{"formula": "self-trapped-hole peroxide center with net charge +2 in amorphous In-Zn mixed oxide ([In]:[Zn] = 2:1)", "case": "on atoms within a few Å of an O site at the top of the valence band, originally bonded to Zn at 1.89 Å, In at 2.05 Å, Zn at 2.10 Å, In at 2.19 Å", "xc": "hybrid DFT (HSE06)", "remark": "a learned potential made the glass; not checked against measurements, and a related check on crystals missed; one site in one model; includes a lasting rearrangement of the glass", "transition level below conduction band (+2/0) [eV]": 1.21, "transition level above valence band (+2/0) [eV]": 0.77}
{"formula": "protonolysis reaction RuF₅(g) + N₂H₄(g) → Ru(NH₂NH)F₄(g) + HF(g)", "xc": "transition-state theory with Eckart tunneling on r2SCAN-D4//ωB97X-D3(BJ)", "remark": "the same calculation in ωB97M-V missed its lab check on rates; in ωB97M-V at 300 °C it's limited by collisions, so only an upper bound; needs a change of spin, so may be far slower; overstated, as the saddle lies below the reactants", "log10 of the rate constant in cm³ molecule⁻¹ s⁻¹ (100 °C, quartet path, high-pressure limit)": -9.4, "log10 of the rate constant in cm³ molecule⁻¹ s⁻¹ (200 °C, quartet path, high-pressure limit)": -9.3, "log10 of the rate constant in cm³ molecule⁻¹ s⁻¹ (300 °C, quartet path, high-pressure limit)": -9.3, "log10 of the rate constant in cm³ molecule⁻¹ s⁻¹ (400 °C, quartet path, high-pressure limit)": -9.4}
{"formula": "an isolated pair of neutral Cr and Bi atoms", "case": "lowest electronic state found, classical scattering by the repulsive part of the potential, Cr striking Bi at rest, by laboratory energy", "xc": "scalar-relativistic r2SCAN", "remark": "not checked against measurements", "nuclear stopping cross section (at 125 eV) [eV Å²]": 200, "nuclear stopping cross section (at 375 eV) [eV Å²]": 370, "nuclear stopping cross section (at 1249 eV) [eV Å²]": 665, "nuclear stopping cross section (at 3746 eV) [eV Å²]": 1080}
{"formula": "clean InN(101̄0) surface", "case": "reaction Al(CH3)3(g) → Al(CH3)2* + CH3* (dissociative adsorption; Al(CH3)2 goes to the N atom and CH3 to the In atom) at two bonded surface atoms (bare In and bare N), lateral cell area of 1.61 nm²", "xc": "rev-vdW-DF2//r2SCAN+rVV10", "remark": "not checked against measurements", "adsorption energy before reaction (negative if bound) [eV]": -2.05, "reaction energy (from the separated reactants to the product) [eV]": -2.60}
{"formula": "α-Al₂O₃", "sg": "R3̄c", "case": "Ga atom occupying an Al lattice site, spin state with total moment 0 μB for defect charge 0 and 1 μB for defect charge -1", "xc": "HISS + one-dimensional multiphonon theory with HSE06 coupling", "remark": "one charge is never the lowest (negative U); from an extrapolated curve; such values missed their lab check badly, and real capture can be far faster", "direct multiphonon capture cross-section at 300 K (electron capture at charge 0) [cm²]": 3.3e-16}
{"formula": "α-quartz SiO2", "sg": "P3221", "case": "As on Si's site next to interstitial F, charge +1, spin 1/2, about C1 symmetry, nucleus: O with 2 Si at 1.60 to 1.62 Å, 4.06 Å from the atom with the most spin", "xc": "r2SCAN on HSE06 geometries", "quadrupole coupling eQVzz/h of ¹⁷O [MHz]": -4.93, "net spin on the atom (in its Voronoi cell) [electrons]": 0.028}
{"formula": "gas-phase dissociative ionization e⁻ + V(OMe) → V + OCH3⁺ (rearranged) + 2 e⁻", "xc": "ωB97M-V//ωB97X-D3(BJ)", "remark": "not checked against measurements; a ground state's spin is unsure", "thermochemical threshold energy at 0 K [eV]": 10.88}
{"formula": "free-standing (110) slab of tetragonal (P42/nmc) Hf₀.₅Zr₀.₅O₂ with 2 cation layers", "case": "indices w.r.t. 3.6×3.6×5.2 Å cell, alt. Hf/Zr planes, clean, symmetry locked", "xc": "r2SCAN+rVV10", "remark": "not checked against measurements; keeps its phase only while its symmetry is held", "spacing between cation layers 1 and 2 (counted from the surface, mean of both faces) [Å]": 2.582}